First-principles data

[DFT-PBE] Er₃GeNi₂P (#57): lattice constant a = 5.440 Å, lattice constant b = 7.559 Å, lattice constant c = 12.45 Å
[HSE06@PBE] MgZn7Te8 (Pm), +2.4% uniaxial strain along [100]: calculated smallest direct gap = 2.121 eV